Formula & Space group & Case & Method & Remark & Work function [eV] \\
\hline
VMn$_{2}$Co & Fm-3m & (110)-oriented surface, 6.0 Å thick film & PBEsol & doubtful & 4.86 \\
Hf2Mn3Ge & P63/mmc & (10-10) surface, 4.3 Å film & PBEsol+SOC & doubtful & 3.92 \\
Sr$_{2}$RuGa$_{3}$ & P6$_{3}$/mmc & (10-10)-oriented surface, 9.9 Å thick film & r2SCAN+rVV10 & - & 2.32 \\
ScPtAg & P4/nmm & (001)-oriented surface, 8.7 Å thick film & r2SCAN & - & 4.58 \\
WSTe & F-43m & (110)-oriented surface, 9.0 Å thick film & HSE06 & - & 5.04 \\
PuOs$_{2}$Si$_{2}$ & I4/mmm & (100)-oriented surface, 8.2 Å thick film & LDA & - & 4.66 \\
Mg$_{4}$La$_{2}$IrRh & Amm2 & (010)-oriented surface, 10.4 Å thick film & r2SCAN & - & 3.13 \\
MgSc$_{2}$Ir & Fm-3m & (110)-oriented surface, 4.7 Å thick film & BLYP & - & 2.59 \\
CsUAgSe$_{3}$ & Cmcm & (110)-oriented surface, 12.1 Å thick film & PBEsol & - & 3.79 \\
Ni5GaSe2 & - & neutral Se-on-Ga antisite in a sheet, 32-atom cell & HSE06 & - & 4.82 \\
TiAgAl$_{2}$ & I-4m2 & (100)-oriented surface, 3.9 Å thick film & HSE06 & - & 3.82 \\
YZnSn$_{2}$ & P4/nmm & (100)-oriented surface, 8.6 Å thick film & r2SCAN+SOC & - & 3.93 \\
CaNi$_{4}$Sb$_{2}$ & P4$_{2}$/mnm & (100)-oriented surface, 3.8 Å thick film & HSE06 & - & 4.60 \\
TiAgIn & P63/mmc & (11-20) surface, 7.0 Å film & LDA & - & 4.76 \\
Li$_{4}$CuNCl$_{2}$ & Immm & (100)-oriented surface, 9.0 Å thick film & LDA & - & 3.29 \\
MgMnCu2S4 & I-42m & (100) surface, 13.3 Å film & r2SCAN+rVV10 & - & 5.46 \\